Computed values

When GeH4 adsorbed on amorphous SiO2 with 4.1 OH per nm² (1.45 nm² cell) is calculated with r2SCAN+rVV10 (remark: one patch of a glass that a learned potential made; the reference surface relaxed to a lower form; the slab has a lower form), the shortest distance from the molecule's Ge to the surface's O is 3.25 Å and the net Bader charge of the adsorbed molecule is 0.02 e. We ran HSE06 at r2SCAN's lattice on interstitial H next to interstitial O in InGaZnO4 in P2/m (Ga and Zn ordered in rows, charge +1, C1 symmetry, local vibrational mode: the 2nd highest of 4, a bend or wag of H across its bond to O) and found that its harmonic wavenumber is 1043 cm-1. When Hf in place of one Si atom in the top plane of the Si-terminated TaSi2(10-12) surface is calculated with rev-vdW-DF2, the height of Hf above the clean surface's top atoms is 0.42 Å, the displacement of Hf from the lattice site is 0.65 Å, the distance from Hf to the nearest Si is 2.63 Å, the distance from Hf to the nearest Ta is 2.77 Å, the Bader charge of Hf is 0.77 e and the largest displacement of a host atom is 0.18 Å. When BH3 on clean monoclinic ZrO2(-111) (adsorbed as the whole molecule, 0.75 per square nanometre) is calculated with HSE06-D3//r2SCAN+rVV10 (remark: not checked against measurements; counts from the monomer, though the vapour can be largely dimers), the adsorption energy (negative if bound) is -2.54 eV. When Si2Cl6 adsorbed on a full inhibitor layer of (dimethylamino)trimethylsilane (bound by SiMe3(NMe2) → SiC5H14N* + ½ H2; 2.0 per nm²) on bare W(110) (1.48 nm² cell, gas at 10 Pa) is calculated with transition-state theory on r2SCAN+rVV10 (remark: not checked against measurements; it binds more strongly between the inhibitors; with estimated vibrations), the log10 of the equilibrium fractional coverage by the intact molecule, ignoring reactions (400 °C) is -10.3. When gaseous SiCl4 is calculated with PBE0-D3(BJ), the Si-Cl distance (centre to ligand) is 2.022 Å, the intrinsic atomic orbital charge on the central Si is 1.13 e and the Bader charge on the central Si is 2.96 e. We ran r2SCAN + harmonic transition-state theory on F hopping between interstitial positions in copper dialuminide in I4/mcm (fastest direction: [001]) (remark: not checked against measurements) and found that its log10 of the diffusivity in m²/s (100 °C) is -9.8, its log10 of the diffusivity in m²/s (400 °C) is -8.2, its log10 of the diffusivity in m²/s (800 °C) is -7.4, its activation energy of diffusion (Arrhenius slope at 400 °C) is 0.27 eV and its log10 of the diffusion prefactor D0 in m²/s (400 °C) is -6.1. We ran r2SCAN+rVV10 on an orthorhombic (Pca2_1) Hf0.5Zr0.5O2(001) ferroelectric capacitor with Ti-terminated TiN(111) electrodes at zero bias (8 cation planes thick, ordered alloy, rock-salt TiN strained to fit the film, abrupt single-domain model, polarization counted from cubic fluorite, polarized from bottom to top, with one O vacancy between cation planes 3 and 4 from the bottom, on a site that is fourfold in the bulk, one per 79 Å², neutral cell, planes counted from the interface that the polarization points away from) (remark: not checked against measurements; the film became distorted at an interface) and found that its defect-induced band shift relative to the Fermi level in cation plane 7 is 0.00 eV and its defect-induced band shift relative to the Fermi level in cation plane 8 is 0.00 eV. We ran RPBE on Ta on the Ni site (Ta_Ni) in fluorite-type nickel disilicide (remark: not checked against measurements) and found that its relaxation volume is 14.8 Å³, its slope of the formation energy with tensile biaxial strain in the (001) plane is -74 meV/% and its slope of the formation energy with tensile strain under uniaxial stress along [100] is -22 meV/%. We ran r2SCAN meta-GGA on the Σ9 (5 5 11)/(1 1 13)[1-10] asymmetric tilt grain boundary in fcc Rh (remark: not checked against measurements) and found that its work of cleaving the perfect crystal on the boundary's planes is 5.35 J/m². We ran PBEsol + Boltzmann transport with a constant mean free path on LaNi2In in Pmma (r2SCAN structure, axes b < a < c) (remark: the same calculation in r2SCAN missed its lab check) and found that its apparent carrier density from the size of the mean Hall coefficient at 295 K is 22.3 ×10²² cm⁻³ and its Hall mobility at 295 K per nm of mean free path is 0.159 cm²/(V s). We ran rev-vdW-DF2//r2SCAN+rVV10 on the reaction O(g) → O(surface) on Pt(111) slab, initially bare, with O surface coverage of 30.0 atoms per square nanometre (simulation cell with a 0.80 nm² cross-section parallel to the surface) (remark: r2SCAN+rVV10 missed its lab check; a rebuilt layer, which a real surface needn't reach; r2SCAN+rVV10's magnetism here may be an artefact) and found that its mean reaction energy (from zero up to this coverage) is -3.94 eV. When the gas-phase reaction Ni(EtCp)2 → Ni(EtCp) + EtCp is calculated with PBE0-D3(BJ), the shortest Ni-C distance to the leaving ligand in the reactant is 2.176 Å, the longest Ni-C distance to the leaving ligand in the reactant is 2.189 Å, the total Wiberg-Mayer bond order to the leaving ligand is 0.89, the Bader charge on the leaving ligand in the reactant is -0.42 e and the electronic dissociation energy to unrelaxed fragments is 384 kJ/mol. When the reaction Ti(CH3CH(CH3)O)4(NH2)* → Ti(CH3CH(CH3)O)4* + NH2* on N/Ti-terminated TiN(100) is calculated with r2SCAN+rVV10//rev-vdW-DF2 (remark: the same calculation in rev-vdW-DF2 missed its lab check), the activation barrier from the adsorbed reactant is 1.11 eV. We ran r2SCAN meta-GGA on an interface-adjacent O vacancy in the Al2O3/4H-SiC(0001) heterostructure (Al2O3/4H-SiC interface #2 (C-face, (000-1)), 4.3 Å on the amorphous Al2O3 side, bonded to 3 Al) (remark: one site in one model; a metastable level in HSE06; the same calculation in HSE06 missed its lab check) and found that its transition level above valence band of 4H-SiC (+1/0) is 1.14 eV. We ran r2SCAN-D4/SMD//B3LYP-D4 with no outer waters on the aqueous conversion of [ZnF2(H2O)4] (octahedral, singlet) to [ZnF2(H2O)2] (tetrahedral, singlet) (atom balance closed with H2O(liq)) (remark: not checked against measurements) and found that its standard Gibbs energy change at 25 °C is 0.7 kJ/mol.